Q: What does r2SCAN+rVV10 give for rhombohedral Pu3NpK3S8 (space group R-3m)?
A: The neptunium site moment is 3.03 μ_B and the plutonium site moment is 4.72 μ_B.

Task: estimate the DFT-r2SCAN result for tetragonal PtCo2Ti3 (space group P4/mmm).
Answer: cobalt site moment 1.56 μ_B and platinum site moment 0.07 μ_B

Q: What does DFT-r2SCAN give for rhombohedral Rb2NbI6O18 (space group R-3)?
A: The niobium site moment is 0.41 μ_B.

Q: What does DFT-r2SCAN give for Ba2AmIrO6 (space group Fm-3m)?
A: The americium site moment is 4.92 μ_B, the iridium site moment is -0.63 μ_B and the oxygen site moment is -0.12 μ_B.

Task: estimate the DFT-r2SCAN result for CoRh5S8 (space group F-43m).
Answer: cobalt site moment 1.98 μ_B

Q: What does r2SCAN+rVV10 give for trigonal Eu2KCl6 (space group P-31m)?
A: The europium site moment is 6.45 μ_B.

Q: What does DFT-r2SCAN give for Co3Ni4Pt2 (space group C2/m)?
A: The platinum site moment is 0.37 μ_B.

Q: What does DFT-r2SCAN give for rhombohedral CoFe2Y (space group R-3m)?
A: The iron site moment is 2.76 μ_B.

Task: estimate the DFT-r2SCAN result for tetragonal Fe2NbTa (space group P4/mmm).
Answer: tantalum site moment -0.35 μ_B, niobium site moment -0.36 μ_B and iron site moment 1.69 μ_B

Task: estimate the DFT-r2SCAN result for tetragonal MnSc2 (space group I4/mmm).
Answer: scandium site moment -0.51 μ_B and manganese site moment 3.98 μ_B

Task: estimate the r2SCAN+U result for monoclinic Ru2CrSr6O12 (space group C2/m).
Answer: chromium site moment -2.25 μ_B and ruthenium site moment 1.26 μ_B

Q: What does DFT-r2SCAN give for tetragonal CuRh14Mn (space group P4/mmm)?
A: The manganese site moment is 3.69 μ_B and the copper site moment is -0.05 μ_B.